DFT results

Crystal	System	Method	Remark	Infrared intensity I⊥ (per cell, field perpendicular to the surface plane) [km/mol]
SiO₂(101) (α-cristobalite, 4.9 NH₂/nm²)	band of the symmetric N-H stretch of weakly hydrogen-bonded NH2 bonded to Si (one mode per cell) at the reacting site before the step N-H* + SiMe3(NMe2) → N-SiMe3* + HNMe2, 1.6 nm² cell	r²SCAN+rVV10	not checked against measurements; one of several forms of this termination	1.0
(001) face of silicon (2×1 structure, rest of the surface covered with H)	band of the antisymmetric deformation of SiH3 bonded to Si (mixed with the antisymmetric deformation of SiH3 bonded to Ge; 2 modes per cell) at the reacting site after the step Si2H6(g) → SiH3* + SiH3* (at neighbouring atoms of two dimers in one row (bare Si and bare Ge)), 2.4 nm² cell	rev-vdW-DF2	not checked against measurements; the product may have lower forms	3.8
otherwise H-covered Ge(001)-2×1, with its top layer of Si	band of the bend of SiH bonded to Cl and two Ge (the higher in wavenumber of 2 such; one mode per cell) at the reacting site before the step Cl* + H* → HCl(g) (with both atoms from the first of two neighbouring top atoms that aren't dimerised (SiH-Cl and SiH-H); each site atom also has an outer H), 2.6 nm² cell	rev-vdW-DF2	not checked against measurements	16
bare β-Si3N4(0001)	band of the twist of CH2 bonded to C and N (the lower in wavenumber of 2 such; one mode per cell) at the reacting site after the step Hf(NEtMe)4 → Hf(NEtMe)3* + NEtMe*, 1.5 nm² cell	rev-vdW-DF2	not checked against measurements; the product may have lower forms	0.3